First-principles data

PBEsol gives CsRbCa2As2 (P4mm) an elastic Debye temperature of 179.2 K.
PBEsol predicts that MgCd2Zn3Se6 (P3m1, #156) has an elastic Debye temperature of 224.1 K.
PBEsol predicts that MgSbO3 (R-3, #148) has an elastic Debye temperature of 541.9 K.
PET-MAD-S 1.6 (machine-learned potential) predicts that Au2TeSe (Cmc21, #36) has an elastic Debye temperature of 98.12 K.
PBEsol gives SrMg2Y (Fm-3m, #225) an elastic Debye temperature of 243.2 K.
LDA predicts that LaYH4 (P4/mmm, #123) (m/n superlattice, m = 1, n = 1) has an elastic Debye temperature of 417.6 K.
PBEsol predicts that Ba2CaAl (P4mm, #99) has an elastic Debye temperature of 164.2 K.
PBEsol gives SrB2S4 (Cccm, #66) an elastic Debye temperature of 373.9 K.
PBEsol gives Ba2AgCu (R3m, #160) an elastic Debye temperature of 127.7 K.
PBEsol gives Be4Zn4S5Se3 (P3m1, #156) an elastic Debye temperature of 406.8 K.
PBEsol gives In2Ga2AlSb5 (Imm2) an elastic Debye temperature of 230.7 K.
PBEsol gives TaNb2Cr2Mo (Cmmm, #65) an elastic Debye temperature of 373.8 K.